DFT results

DFT-r2SCAN run on LiNb2O4 in P-3m1, trigonal finished: bulk modulus = 95 GPa
r2SCAN+U run on MgNi3O4 in P4/mmm, tetragonal finished: largest atomic moment = 1.67 μB, magnetisation = 0.00 T, lead of parallel spins over the best other order = -103 meV per magnetic atom